formula	symmetry	method	remark	result	experimental value
monazite TbPO4	-	hybrid DFT (HSE06)	4f levels left out	theoretical smallest valence-to-conduction band separation at the same k-point 7.84 eV	-
Zn2SiS4	C2	hybrid DFT (HSE06)	-	theoretical smallest valence-to-conduction band separation at the same k-point 3.46 eV	-
BaTe3O9	P21/m	hybrid DFT (HSE06)	-	theoretical smallest valence-to-conduction band separation at the same k-point 3.51 eV; theoretical energy gap including spin-orbit interaction 3.36 eV; calculated density 5.26 g/cm³; energy above the lowest-energy combination of other phases 22 meV/atom	-
CuSi4P3	Cm	DFT (r2SCAN)	-	theoretical smallest valence-to-conduction band separation at the same k-point 0.46 eV	-
CsRbCu2TiSnO6	P21/m	hybrid DFT (HSE06)	-	theoretical smallest valence-to-conduction band separation at the same k-point 2.65 eV; theoretical energy gap including spin-orbit interaction 2.52 eV	-
Sr2Cu2CoO2S2	I4/mmm	hybrid DFT (HSE06)	-	theoretical smallest valence-to-conduction band separation at the same k-point 2.64 eV	-
NaTaO3	R-3	hybrid DFT (HSE06)	-	theoretical smallest valence-to-conduction band separation at the same k-point 6.39 eV; theoretical energy gap including spin-orbit interaction 6.32 eV	NaTaO3 (orthorhombic perovskite, Pnma): band gap 4.0 eV
Cd3Te2Br2	P42/nmc	r2SCAN+rVV10	-	theoretical smallest valence-to-conduction band separation at the same k-point 1.56 eV	-